First-principles data

Within r²SCAN+rVV10//rev-vdW-DF2, cyclo-C(CH3)(O)CHCHCHCH adsorbed on Ru(0001) (remark: the same calculation in rev-vdW-DF2 missed its lab check) is found to have a formation energy (against CH4(g), H2O(g) and H2(g)) of 5.36 eV.
atomic O adsorbed on Mo(110) precovered with 1.1 PhEt per nm² (1.75 nm² cell, PhEt: ethylbenzene) was studied in optB88-vdW//rev-vdW-DF2 (remark: the same calculation in rev-vdW-DF2 missed its lab check on clean surfaces), where its formation energy (against H2O(g) and H2(g)) equals -1.94 eV.
substitutional N at the O site in low-density amorphous InGaZnO4 (ρ = 4.75 g/cm³) (at an O site with original bond lengths of 1.86 and 1.89 Å (Ga–O) and 2.23 Å (In–O), EF at the CBM, relative to ½N2 and ½O2) was studied in hybrid DFT (HSE06) (remark: a learned potential made the glass; not checked against measurements, and a related check on crystals missed; a single hole may be bound too weakly; one site in one model), where its formation energy (charge 0) equals 4.70 eV.